DFT results

- ZrVN2 (R-3m), at 4 GPa: DFT (r2SCAN) DOS near EF (about ±0.2 eV) 0.477 states/eV per atom, ⟨vF⟩ 4.361 10⁵ m/s
- Hf2Nb (P-3m1): DFT (LDA) DOS near EF (about ±0.2 eV) 1.010 states/eV per atom